MnFe2Ni9 (Cmmm) / BLYP / net magnetic moment: 1.21 μB per atom
AlFeBi2O6 (Pmm2, no. 25), +1% biaxial strain in the (001) plane / DFT-LDA (remark: not the ground state) / net magnetic moment: 0.50 μB per atom
CrNaAsO4 (P-1, no. 2) / r2SCAN meta-GGA / net magnetic moment: 0.57 μB per atom
ZnMn (Pm-3m, no. 221) / WC / net magnetic moment: 1.40 μB per atom
Ag2AuNi3 (P-3m1, no. 164) / DFT (PBE) / net magnetic moment: 0.10 μB per atom
Ni4Cr2Na5O12 (P-1, no. 2) / r2SCAN meta-GGA / net magnetic moment: 0.39 μB per atom
CoRh (R-3m, no. 166) / r2SCAN meta-GGA / net magnetic moment: 1.39 μB per atom
Ag2NiMo2O8 (P-1) / r2SCAN meta-GGA / net magnetic moment: 0.15 μB per atom